Simulation summary

- diamond cubic Si (Fd-3m), Al on Si's site next to Au on Si's site, charge -1, spin 1/2, about Cs symmetry, nucleus: Si with 3 Si at 2.32 to 2.36 Å and 1 Au at 2.36 Å, 4.11 Å from the atom with the most spin: r²SCAN on HSE06 geometries net spin on the atom (in its Voronoi cell) -0.001 electrons